amorphous Ga2O3, Ga atom (neighbours O at 1.84, 1.85, 1.89 and 1.91 Å; nearest metal Ga at 3.01 Å; 4.41 Å from the defect) at an O vacancy holding one H (charge 0; as H on metal; the missing O was bonded to 3 Ga; nearest metals Ga at 1.8 Å, Ga at 1.8 Å, Ga at 2.5 Å, Ga at 3.1 Å and Ga at 3.4 Å); LAK on r2SCAN geometries (remark: not checked against measurements; a learned potential made the glass; the isotropic part lacks core polarization; this form is never the stable one in HSE06); a_iso for ⁶⁹Ga 89.0 MHz; gallium-69 principal hyperfine value of least magnitude 84.0 MHz; intermediate-magnitude principal component of the gallium-69 hyperfine interaction 85.0 MHz; largest-magnitude principal value of the ⁶⁹Ga hyperfine tensor 97.0 MHz
clean AlN(11-20), reaction Sc (adatom) + Al (top layer) → Sc (top layer) + Al (adatom) (incorporation of an adatom), 1.07 nm² cell; HSE06-D3(BJ)//r2SCAN+rVV10 (remark: not checked against measurements; includes a rearrangement of the surface); energy of incorporation, negative when favorable -1.32 eV
Al(CH3)3_ads on rhodium (211); rev-vdW-DF2 (remark: this method missed its lab check on binding energies; some starts fell apart, so it may be short-lived); adsorption free energy in the harmonic approximation at 200 °C and 10 Pa -0.93 eV; adsorption free energy in the harmonic approximation at 300 °C and 10 Pa -0.64 eV; adsorption free energy in the harmonic approximation at 400 °C and 10 Pa -0.35 eV
bare Mo(110), reaction OctSH → C8H17S* + H* (by C-H scission; OctSH = 1-octanethiol), 1.54 nm² cell; r2SCAN+rVV10 (remark: not checked against measurements); energy of the adsorbed products relative to the separated reactants -2.78 eV
aqueous cleavage of the Ga-O bond of Ga(OH)2(H2O)-OSi(OH)3 (a cluster model of a silicate of Ga) by water, pure-water hydrolysis, 3 explicit water molecules added; ωB97M-V/SMD//B3LYP-D4 (remark: this method missed its lab check; no saddle was found, so a constrained structure stands in for it; includes the metal's uptake of water; the metal may hold too few waters; forms with a further bridge, which can be much lower, were left out); ΔG(separated reactants → TS) at 25 °C for Ga–O rupture 16.7 kJ/mol
Al3Hf in I4/mmm, interstitial Al, Al-Al dumbbell on Al's site, oriented about ⟨001⟩, D022 structure; RPBE + dilute-defect thermodynamics (remark: not checked against measurements); effective formation energy at 300 °C in the stoichiometric crystal 0.98 eV; apparent activation energy of defect formation at 300 °C for a 0.2 at.% Al excess 0.49 eV; apparent activation energy of defect formation at 300 °C for a 0.2 at.% Hf excess 1.22 eV
Si0.5Ge0.5(100), with OH on each dimer's Si and H on its Ge, on alternate sides of the row, band of the Ge-H stretch of GeH bonded to three Si (one mode per cell), computational cell 1.2 nm² in area; rev-vdW-DF2 (remark: one random arrangement of the alloy); mean length of the bonds involved in the stretch 1.558 Å
near-interface carbon interstitial in SiO2/4H-SiC(1-100), 0.9 Å into the 4H-SiC from interface 1, bonded to 3 C at charge +2, bonded to 3 C + 1 Si at charge -4; TASK (remark: one site in one model; includes a wider rearrangement of the stack; the defect moves or rebonds away from this site; the same calculation in HSE06 missed its lab check); effective correlation energy U_eff at charge state +1 1.35 eV; effective correlation energy U_eff at charge state 0 1.12 eV